Calculated properties

crystal; case; functional; remark; result
indium zinc oxide (amorphous, 1 In per 3 Zn); "O atom (bonded to 2 In and 2 Zn; 2.97 Å from the defect) at an O vacancy holding one H (charge -1; as H on metal; the missing O was bonded to 1 In and 3 Zn; nearest metals In at 1.5 Å, Zn at 1.8 Å, Zn at 1.9 Å, Zn at 2.2 Å and In at 3.3 Å)"; LAK on r²SCAN geometries; "such values missed their lab check; a learned potential made the glass; it may ionize in a larger cell; metals trap two of the electrons, and in HSE06 such forms are almost never as stable as charge +1"; quadrupole coupling C_Q of ¹⁷O 2.31 MHz
amorphous Ga-Zn oxide (Ga:Zn = 1:2); "O atom (bonded to 1 Ga and 2 Zn; 3.78 Å from the defect) at an O vacancy with one H 3.8 Å away (charge -1; as H on metal; the missing O was bonded to 2 Ga and 1 Zn; the metals nearest to the vacant site are Zn at 1.7 Å, Ga at 1.8 Å, Zn at 2.1 Å, Zn at 2.4 Å and Zn at 2.8 Å)"; HSE06 on r²SCAN geometries; "such values missed their lab check; a learned potential made the glass; metals trap two of the electrons, and in HSE06 such forms are almost never as stable as charge +1"; quadrupole coupling C_Q of ¹⁷O 5.50 MHz
indium gallium oxide (amorphous, 2 In per 1 Ga); "O atom (bonded to 2 In and 1 Ga; 2.99 Å from the defect) at interstitial H (charge -1; as a hydroxyl; nearest metals Ga at 2.6 Å, In at 2.7 Å, In at 2.7 Å, In at 2.8 Å and Ga at 3.0 Å)"; HSE06 on r²SCAN geometries; "such values missed their lab check; a learned potential made the glass; it may ionize in a larger cell; metals trap two of the electrons, and in HSE06 such forms are almost never as stable as charge +1"; quadrupole coupling C_Q of ¹⁷O 3.40 MHz
amorphous oxide with a metal composition of In:Ga:Zn = 1:4:1; "O atom (bonded to 2 In, 1 Ga and 1 Zn; 3.10 Å from the defect) at interstitial H (charge -1; as a hydroxyl; nearest metals Ga at 2.3 Å, Ga at 2.5 Å, Ga at 2.5 Å, Ga at 2.9 Å and In at 3.3 Å)"; LAK on r²SCAN geometries; "such values missed their lab check; a learned potential made the glass; metals trap two of the electrons, and in HSE06 such forms are almost never as stable as charge +1; includes a lasting rearrangement of the glass"; quadrupole coupling C_Q of ¹⁷O -2.94 MHz
indium zinc oxide (amorphous, 1 In per 5 Zn); "O atom (bonded to 4 Zn; 3.04 Å from the defect) at an O vacancy holding one H (charge +1; as H on metal; the missing O was bonded to 2 In and 2 Zn; nearest metals Zn at 2.0 Å, Zn at 2.0 Å, In at 2.2 Å, In at 2.9 Å and Zn at 3.2 Å)"; HSE06 on r²SCAN geometries; "such values missed their lab check; a learned potential made the glass; the sign means little, as η is near 1"; quadrupole coupling C_Q of ¹⁷O -1.40 MHz
indium gallium oxide (amorphous, 1 In per 1 Ga); O atom (bonded to 1 In and 2 Ga at 1.83 to 2.16 Å) (the higher in coupling of 2 such), quenched, defect-free, sample ID 6; HSE06 on r²SCAN geometries; "such values missed their lab check; a learned potential made the glass"; quadrupole coupling C_Q of ¹⁷O 5.89 MHz
indium zinc oxide (amorphous, 5 In per 1 Zn); "O atom (bonded to 4 In; 2.70 Å from the defect) at an O vacancy holding one H (charge +1; as H on metal; the missing O was bonded to 4 In; nearest metals In at 2.0 Å, In at 2.3 Å, In at 2.5 Å, In at 2.9 Å and Zn at 3.4 Å)"; LAK on r²SCAN geometries; "such values missed their lab check; a learned potential made the glass"; quadrupole coupling C_Q of ¹⁷O 3.85 MHz
amorphous oxide with a metal composition of In:Ga:Zn = 3:1:1; O atom (bonded to 2 Ga and 1 Zn at 1.84 to 1.96 Å), quenched, defect-free, sample ID 6; HSE06 on r²SCAN geometries; "such values missed their lab check; a learned potential made the glass"; quadrupole coupling C_Q of ¹⁷O 6.20 MHz
amorphous In-Zn oxide (In:Zn = 2:1); "O atom (bonded to 3 In and 1 Zn; to 2 In and 2 Zn without the defect; 2.80 Å from the defect) at an O vacancy holding one H (charge -1; as H on metal; the missing O was bonded to 2 In and 2 Zn; nearest metals Zn at 1.8 Å, In at 1.8 Å, Zn at 2.3 Å, In at 2.3 Å and Zn at 3.3 Å)"; HSE06 on r²SCAN geometries; "such values missed their lab check; a learned potential made the glass; the structure isn't a minimum in HSE06; it may ionize in a larger cell; metals trap two of the electrons, and in HSE06 such forms are almost never as stable as charge +1"; quadrupole coupling C_Q of ¹⁷O 3.24 MHz
indium gallium oxide (amorphous, 1 In per 2 Ga); O atom (bonded to 2 In and 2 Ga at 1.86 to 2.62 Å), quenched, defect-free, sample ID 3; HSE06 on r²SCAN geometries; "such values missed their lab check; a learned potential made the glass"; quadrupole coupling C_Q of ¹⁷O -2.85 MHz
gallium zinc oxide (amorphous, 1 Ga per 1 Zn); O atom (bonded to 1 Ga and 2 Zn at 1.86 to 1.94 Å), quenched, defect-free, sample ID 8; HSE06 on r²SCAN geometries; "such values missed their lab check; a learned potential made the glass"; quadrupole coupling C_Q of ¹⁷O 3.68 MHz
amorphous oxide with a metal composition of In:Ga:Zn = 1:1:4; "O atom (bonded to 1 In, 1 Ga and 1 Zn; 3.22 Å from the defect) at an O vacancy (charge 0; the missing O was bonded to 1 In and 3 Zn; nearest metals Zn at 1.5 Å, Zn at 1.6 Å, Zn at 1.6 Å, In at 2.4 Å and Zn at 3.6 Å)"; r2SCAN meta-GGA; "such values missed their lab check; a learned potential made the glass"; "quadrupole coupling C_Q of ¹⁷O 3.57 MHz; field-gradient asymmetry η 0.23"
amorphous oxide with a metal composition of In:Ga:Zn = 10:1:1; "O atom (bonded to 3 In and 1 Ga; 2.85 Å from the defect) at interstitial H (charge -1; as a hydroxyl; nearest metals In at 2.5 Å, In at 2.7 Å, In at 2.8 Å, Ga at 2.8 Å and Ga at 2.9 Å)"; HSE06 on r²SCAN geometries; "such values missed their lab check; a learned potential made the glass; it may ionize in a larger cell; metals trap two of the electrons, and in HSE06 such forms are almost never as stable as charge +1"; quadrupole coupling C_Q of ¹⁷O 5.14 MHz
amorphous oxide with a metal composition of In:Ga:Zn = 2:1:1; "O atom (bonded to 1 In, 1 Ga and 1 Zn; to 1 In, 1 Ga and 2 Zn without the defect; 2.56 Å from the defect) at interstitial H (charge -1; as H on metal; nearest metals In at 1.8 Å, In at 1.9 Å, Zn at 2.7 Å, Zn at 3.0 Å and In at 3.2 Å)"; HSE06 on r²SCAN geometries; "such values missed their lab check; a learned potential made the glass; usually not the lowest form at this charge"; quadrupole coupling C_Q of ¹⁷O 5.42 MHz
amorphous InGaZnO₄ generated with a cooling rate of 3 K/ps; "O atom (bonded to 3 Ga; 2.77 Å from the defect) at an O vacancy holding one H (charge -1; as H on metal; the missing O was bonded to 2 Ga and 2 Zn; nearest metals Ga at 1.6 Å, Zn at 1.7 Å, Zn at 2.0 Å, Ga at 2.5 Å and Zn at 3.4 Å)"; HSE06 on r²SCAN geometries; "such values missed their lab check; a learned potential made the glass; it may ionize in a larger cell; metals trap two of the electrons, and in HSE06 such forms are almost never as stable as charge +1"; quadrupole coupling C_Q of ¹⁷O 6.41 MHz
amorphous In-Ga oxide (In:Ga = 1:5); "O atom (bonded to 1 In and 2 Ga; 3.74 Å from the defect) at interstitial H (charge +1; as a hydroxyl; nearest metals Ga at 2.4 Å, Ga at 2.6 Å, Ga at 2.9 Å, Ga at 2.9 Å and In at 3.1 Å)"; r2SCAN meta-GGA; "such values missed their lab check; a learned potential made the glass; includes a lasting rearrangement of the glass"; "quadrupole coupling C_Q of ¹⁷O 4.80 MHz; field-gradient asymmetry η 0.30"
amorphous Ga-Zn oxide (Ga:Zn = 2:1); O atom (bonded to 2 Ga and 1 Zn at 1.87 to 2.02 Å) (the lower in coupling of 2 such), defect-free, quenched sample 8; r2SCAN meta-GGA; "such values missed their lab check; a learned potential made the glass; the sign means little, as η is near 1"; "quadrupole coupling C_Q of ¹⁷O 3.31 MHz; field-gradient asymmetry η 0.95"
amorphous oxide with a metal composition of In:Ga:Zn = 3:2:1; "O atom (bonded to 2 In and 2 Ga; 2.65 Å from the defect) at an O vacancy holding one H (charge +1; as H on metal; the missing O was bonded to 1 In, 1 Ga and 2 Zn; nearest metals In at 2.0 Å, Zn at 2.1 Å, Zn at 2.3 Å, Ga at 2.5 Å and In at 3.6 Å)"; r2SCAN meta-GGA; "such values missed their lab check; a learned potential made the glass; includes a lasting rearrangement of the glass"; "quadrupole coupling C_Q of ¹⁷O 4.81 MHz; field-gradient asymmetry η 0.54"
amorphous oxide with a metal composition of In:Ga:Zn = 4:1:1; "O atom (bonded to 3 In and 1 Zn; 3.04 Å from the defect) at interstitial H (charge -1; as H on metal; nearest metals Zn at 1.8 Å, In at 1.8 Å, Zn at 3.2 Å, Ga at 3.4 Å and Ga at 3.7 Å)"; r2SCAN meta-GGA; "such values missed their lab check; a learned potential made the glass; usually not the lowest form at this charge; includes a lasting rearrangement of the glass"; "quadrupole coupling C_Q of ¹⁷O -3.62 MHz; field-gradient asymmetry η 0.54"
amorphous oxide with a metal composition of In:Ga:Zn = 5:1:3; O atom (bonded to 2 Ga and 2 Zn at 1.88 to 2.04 Å), quenched, defect-free, sample ID 6; r2SCAN meta-GGA; "such values missed their lab check; a learned potential made the glass"; "quadrupole coupling C_Q of ¹⁷O 1.65 MHz; field-gradient asymmetry η 0.34"
gallium zinc oxide (amorphous, 5 Ga per 1 Zn); "O atom (bonded to 2 Ga and 1 Zn; 2.87 Å from the defect) at interstitial H (charge -1; as H on metal; nearest metals Ga at 1.6 Å, Ga at 2.7 Å, Ga at 3.2 Å, Ga at 3.2 Å and Zn at 3.4 Å)"; HSE06 on r²SCAN geometries; "such values missed their lab check; a learned potential made the glass; usually not the lowest form at this charge; includes a lasting rearrangement of the glass"; quadrupole coupling C_Q of ¹⁷O 5.99 MHz
amorphous Ga2O3; "O atom (bonded to 3 Ga; 2.86 Å from the defect) at an O vacancy holding one H (charge +1; as H on metal; the missing O was bonded to 3 Ga; nearest metals Ga at 1.6 Å, Ga at 2.8 Å, Ga at 3.0 Å, Ga at 3.1 Å and Ga at 3.3 Å)"; LAK on r²SCAN geometries; "such values missed their lab check; a learned potential made the glass"; quadrupole coupling C_Q of ¹⁷O 4.51 MHz
amorphous oxide with a metal composition of In:Ga:Zn = 1:1:2; O atom (bonded to 2 In and 1 Zn at 1.91 to 2.05 Å), quenched, defect-free, sample ID 8; r2SCAN meta-GGA; "such values missed their lab check; a learned potential made the glass"; "quadrupole coupling C_Q of ¹⁷O 5.54 MHz; field-gradient asymmetry η 0.32"
In₂O₃ (amorphous); "O atom (bonded to 3 In; 3.05 Å from the defect) at an O vacancy holding one H (charge +1; as H on metal; the missing O was bonded to 4 In; nearest metals In at 2.0 Å, In at 2.3 Å, In at 2.4 Å, In at 2.8 Å and In at 4.0 Å)"; r2SCAN meta-GGA; "such values missed their lab check; a learned potential made the glass"; "quadrupole coupling C_Q of ¹⁷O 3.93 MHz; field-gradient asymmetry η 0.50"
amorphous oxide with a metal composition of In:Ga:Zn = 2:3:1; O atom (bonded to 2 In and 1 Ga at 1.88 to 2.04 Å), quenched, defect-free, sample ID 5; r2SCAN meta-GGA; "such values missed their lab check; a learned potential made the glass"; "quadrupole coupling C_Q of ¹⁷O 5.29 MHz; field-gradient asymmetry η 0.34"
indium gallium oxide (amorphous, 3 In per 1 Ga); O atom (bonded to 2 In and 1 Ga at 1.85 to 2.07 Å), quenched, defect-free, sample ID 8; r2SCAN meta-GGA; "such values missed their lab check; a learned potential made the glass"; "quadrupole coupling C_Q of ¹⁷O 4.13 MHz; field-gradient asymmetry η 0.14"
amorphous oxide with a metal composition of In:Ga:Zn = 2:1:3; O atom (bonded to 1 In and 3 Zn at 1.90 to 2.11 Å), quenched, defect-free, sample ID 6; r2SCAN meta-GGA; "such values missed their lab check; a learned potential made the glass"; "quadrupole coupling C_Q of ¹⁷O -2.97 MHz; field-gradient asymmetry η 0.43"
gallium zinc oxide (amorphous, 1 Ga per 5 Zn); "O atom (bonded to 1 Ga and 2 Zn; 3.18 Å from the defect) at an O vacancy (charge 0; the missing O was bonded to 1 Ga and 3 Zn; nearest metals Zn at 1.6 Å, Ga at 1.6 Å, Zn at 2.4 Å, Zn at 2.4 Å and Ga at 3.2 Å)"; LAK on r²SCAN geometries; "such values missed their lab check; a learned potential made the glass"; quadrupole coupling C_Q of ¹⁷O 5.49 MHz
amorphous oxide with a metal composition of In:Ga:Zn = 5:1:6; "O atom (bonded to 1 In, 1 Ga and 2 Zn; 2.54 Å from the defect) at an O vacancy (charge +2; the missing O was bonded to 2 In and 2 Zn; nearest metals In at 2.2 Å, Zn at 2.5 Å, Zn at 2.5 Å, Zn at 2.9 Å and Zn at 3.2 Å)"; HSE06 on r²SCAN geometries; "such values missed their lab check; a learned potential made the glass; includes a lasting rearrangement of the glass"; quadrupole coupling C_Q of ¹⁷O -3.02 MHz
indium zinc oxide (amorphous, 1 In per 1 Zn); O atom (bonded to 2 In and 2 Zn at 2.00 to 2.45 Å), quenched, defect-free, sample ID 7; HSE06 on r²SCAN geometries; "such values missed their lab check; a learned potential made the glass"; quadrupole coupling C_Q of ¹⁷O 5.48 MHz